DFT results

At the HSE06+D3(BJ) level, Zr2HfS4Se2 (Cm) shows a calculated band gap of 1.47 eV.
According to PET-OMat-S+D3(BJ) (machine-learned potential), monoclinic Br6CaSr2 (C2/m) has a volume of 33.7 Å³/atom.
At the LDA level, Rb4RuO4 (C2/m) (remark: doubtful: it includes the strain energy of another functional's geometry) shows an energy of formation of -1.46 eV/atom.
At the HISS level, monoclinic C6H4BCl3N2Se (C2/m) (at a pressure of 3 GPa) shows a calculated band gap of 2.15 eV.